FeF3 (P6/mmm): calculated and measured properties

Curie-Weiss temperature. Calculations give -617 K with r2SCAN+U fit to orders, -617 K with r2SCAN+U and -683 K with r2SCAN linear response. In the lab it is -600 K (hexagonal tungsten bronze, approximate value).